Simulation summary

[HSE06] Ag₂NiGaF₈ (space group Cmmm, orthorhombic), (0 1 0)-oriented surface, 11.1 Å thick film (remark: doubtful: it includes the strain energy of another functional's geometry): specific surface energy = 0.1 J/m2